First-principles data

The reaction O-H* + W(NtBu)2(NMe2)2 → O-W(NtBu)2(NMe2)* + HNMe2 (first ligand exchange) on hydroxylated monoclinic HfO2(-111), with 2.3 terminal OH and 2.3 bridging OH per nm² (1.31 nm² cell) was studied in RPBE//r2SCAN+rVV10 (remark: not checked against measurements), where its adsorption energy of the reactant before it reacts (negative values mean binding) equals 2.10 eV, its ΔE_rxn from the separated reactants to the separated products equals 1.34 eV, its reaction energy ΔE, separated reactants → separated products, at the most favorable site found equals 0.04 eV, its energy of the adsorbed products relative to the separated reactants, before desorption equals 2.12 eV and its product desorption energy equals -0.78 eV.
An O atom (of a hydroxyl; neighbours Ga at 2.10 Å (which has 5 O), Zn at 2.14 Å (5 O), In at 2.19 Å (6 O); H at 0.971 Å; 0.97 Å from the defect) at interstitial H (charge -1; as a hydroxyl; nearest metals Ga at 2.3 Å, Ga at 2.5 Å, Ga at 2.6 Å, Zn at 2.6 Å and In at 2.6 Å) in In-Ga-Zn oxide (amorphous, 2:1:2 metal atomic ratio) was studied in r2SCAN meta-GGA (remark: not checked against measurements; a learned potential made the glass; metals trap two of the electrons, and in HSE06 such forms are almost never as stable as charge +1; includes a lasting rearrangement of the glass; without the cell's charged background, about 0.2 eV higher per unit of positive charge; with the core hole its sign may differ), where its initial-state ΔBE(O 1s) vs. the O mean in the defect-free film equals 0.76 eV and its initial-state O 1s core-level shift (CLS) from the same atom's binding energy in the pristine structure equals 0.52 eV.
Within HSE06-D3(BJ)//r2SCAN+rVV10, a neutral Zn atom on Ga's site in clean GaAs(001)-c(4×4)β, strained by +3.0% in its plane (1.35 nm² slab cell) (remark: r2SCAN+rVV10 missed its lab check; a carrier lies partly on the slab's underside; its electronic state is in doubt; may include the trapping of the dopant's carrier) is found to have an E_seg from atomic layer 9 to atomic layer 3 (negative if favourable) of -0.55 eV, a segregation energy from the ninth to the fifth atomic layer (negative if favourable) of -0.15 eV and a segregation energy from the ninth to the seventh atomic layer (negative if favorable) of -0.05 eV.
Within CCSD(T)//ωB97X-D3(BJ), the gas-phase dissociative electron attachment e⁻ + InMe2(NC4H8) → InMe(NC4H8) + CH3⁻ (ligand: pyrrolidino) (remark: not checked against measurements) is found to have a reaction threshold energy from thermochemistry at 0 K of 2.70 eV.